{"compound": "Mo1 Pt5 V4", "space_group": "No. 123", "system": "(110) face, 7.6 Å film", "method": "vdW-DF-C09", "average DOS within approximately ±0.2 eV of the Fermi level [states/eV per atom]": 1.197}
{"compound": "Ag1 Ga2 Pd2 Sc1", "space_group": "No. 164", "system": "Va_Pd^0, 36-atom cell", "method": "DFT (r2SCAN)", "average outward movement of the atoms coordinating the defect site [angstrom]": -0.023, "maximum host-atom displacement [angstrom]": 0.131}
{"compound": "RhPt", "system": "(10-11) film, about 9 Å thick ({533} on the underlying cubic axes)", "method": "DFT (r2SCAN)", "work function [eV]": 5.38}
{"compound": "B2 Os3 U1", "space_group": "No. 191", "system": "Ir_Os, 16.7% Ir", "method": "v2-sregTM", "average DOS within approximately ±0.4 eV of the Fermi level [states/eV per atom]": 0.652, "spin polarisation in the vicinity of the Fermi level [%]": 32.15, "total magnetization of the cell [μB]": 2.565, "largest on-site spin moment [μB]": 1.599}